DFT results

1. Ni8Ru [I4/mmm], 99Ru Mössbauer spectrum: DFT (r2SCAN) isomeric shift of ruthenium referred to Ru metal -0.02 mm/s, signed quadrupole coupling constant (QCC) of Ru -0.05 mm/s, zz component of the Ru electric-field-gradient tensor in its principal axis system -0.65 ×10²¹ V/m², Ru-site field-gradient asymmetry parameter 0.00
2. BeK2Po2 [Ibam]: r2SCAN+rVV10 conduction-band effective mass 0.18 m₀
3. C3H14FGe2InN2O7 [P-1]: r2SCAN+rVV10 calculated smallest direct gap 4.14 eV
4. Ba4Tc3O10 [I4/mmm]: hybrid DFT (HSE06) calculated smallest direct gap 2.79 eV
5. Ca2Co4Ge3P [P4mm]: DFT (r2SCAN) average atomic basin volume of calcium from Bader analysis 12.8 Å^3, average atomic basin volume of cobalt from Bader analysis 13.5 Å^3, average atomic basin volume of germanium from Bader analysis 19.0 Å^3, average atomic basin volume of phosphorus from Bader analysis 18.6 Å^3
6. Ag3Zr4 [I4/mmm]: DFT (r2SCAN) reflectance trough wavelength 600 nm, reflectivity at the bottom of the spectral dip 55 %
7. C5H5ClCuN2O3 [C2/c]: r2SCAN+rVV10 E_hull 198 meV atom⁻¹, crystal binding energy relative to isolated atoms 4.80 eV/atom, density ρ 2.25 g/cm^3
8. Cr3O16P4 [Cccm]: r2SCAN+U+rVV10 DOS at the Fermi level 0.31 per eV per atom